Relaxed structures from a DFT study of perovskite BaZrO3 with 1 Sc for Zr and 1 Nb for Zr in 8 formula units; lowest arrangement found, stress-free

They can include metastable forms, forms that only their symmetry keeps from distorting, and reference structures, such as a clean host or a free molecule. Many lattices were held, and may come from another functional. Learned potentials proposed many of the starting structures, and made any amorphous part.

A crystal, started in the perovskite structure (Ba8NbScZr6O24), loosely relaxed in PBEsol with the lattice free:
{"group": "P4/m", "cell": {"a": 8.31, "c": 8.335}, "sites": [["Ba", "8l", 0.2442, 0.7551, 0.2467], ["Nb", "1c", 0.5, 0.5, 0], ["O", "2g", 0, 0, 0.2514], ["O", "2h", 0.5, 0.5, 0.2407], ["O", "4i", 0, 0.5, 0.2494], ["O", "4j", 0.0099, 0.747, 0], ["O", "4j", 0.2592, 0.4904, 0], ["O", "4k", 0.0237, 0.2508, 0.5], ["O", "4k", 0.2512, 0.5245, 0.5], ["Sc", "1a", 0, 0, 0], ["Zr", "1b", 0, 0, 0.5], ["Zr", "1d", 0.5, 0.5, 0.5], ["Zr", "2e", 0, 0.5, 0], ["Zr", "2f", 0, 0.5, 0.5]]}

A crystal, started in the perovskite structure (Ba8NbScZr6O24), relaxed in PBEsol with the lattice free:
{"group": "C2/m", "cell": {"a": 11.773, "b": 11.756, "c": 8.318, "beta": 90.0}, "sites": [["Ba", "4i", 0.2464, 0.5, 0.7558], ["Ba", "4i", 0.2469, 0.5, 0.2454], ["Ba", "8j", 0.0002, 0.2523, 0.7551], ["Nb", "2d", 0, 0.5, 0.5], ["O", "4i", 0.0069, 0.5, 0.2623], ["O", "4i", 0.0185, 0, 0.2502], ["O", "8j", 0.1212, 0.3789, 0.5073], ["O", "8j", 0.1248, 0.125, 0.9816], ["O", "8j", 0.1252, 0.375, 0.9925], ["O", "8j", 0.1255, 0.1259, 0.5189], ["O", "8j", 0.237, 0.2448, 0.2517], ["Sc", "2b", 0, 0.5, 0], ["Zr", "2a", 0, 0, 0], ["Zr", "2c", 0, 0, 0.5], ["Zr", "4e", 0.25, 0.25, 0], ["Zr", "4f", 0.25, 0.25, 0.5]]}

A crystal, started in the perovskite structure (Ba8NbScZr6O24), relaxed in r2SCAN+rVV10 with the lattice free:
{"group": "C2/m", "cell": {"a": 11.803, "b": 11.802, "c": 8.358, "beta": 90.0}, "sites": [["Ba", "4i", 0.2477, 0, 0.255], ["Ba", "4i", 0.2477, 0, 0.7449], ["Ba", "8j", 0, 0.2477, 0.7449], ["Nb", "2a", 0, 0, 0], ["O", "4i", 0.0006, 0, 0.2372], ["O", "4i", 0.0018, 0.5, 0.2498], ["O", "8j", 0.121, 0.121, 0.9993], ["O", "8j", 0.1249, 0.3751, 0.5018], ["O", "8j", 0.1251, 0.1251, 0.5007], ["O", "8j", 0.1257, 0.3743, 0.9982], ["O", "8j", 0.2488, 0.2505, 0.2483], ["Sc", "2c", 0, 0, 0.5], ["Zr", "2b", 0, 0.5, 0], ["Zr", "2d", 0, 0.5, 0.5], ["Zr", "4e", 0.25, 0.25, 0], ["Zr", "4f", 0.25, 0.25, 0.5]]}

A crystal, started in the perovskite structure (Ba8NbScZr6O24), relaxed in LDA with the lattice free:
{"group": "C2/m", "cell": {"a": 11.688, "b": 11.662, "c": 8.247, "beta": 90.0}, "sites": [["Ba", "4i", 0.2458, 0.5, 0.756], ["Ba", "4i", 0.2466, 0.5, 0.2454], ["Ba", "8j", 0.0003, 0.2524, 0.7551], ["Nb", "2d", 0, 0.5, 0.5], ["O", "4i", 0.0078, 0.5, 0.2615], ["O", "4i", 0.0219, 0, 0.2502], ["O", "8j", 0.1213, 0.3789, 0.5083], ["O", "8j", 0.1247, 0.125, 0.9782], ["O", "8j", 0.1251, 0.3751, 0.9914], ["O", "8j", 0.1254, 0.1259, 0.5226], ["O", "8j", 0.2348, 0.2436, 0.2516], ["Sc", "2b", 0, 0.5, 0], ["Zr", "2a", 0, 0, 0], ["Zr", "2c", 0, 0, 0.5], ["Zr", "4e", 0.25, 0.25, 0], ["Zr", "4f", 0.25, 0.25, 0.5]]}
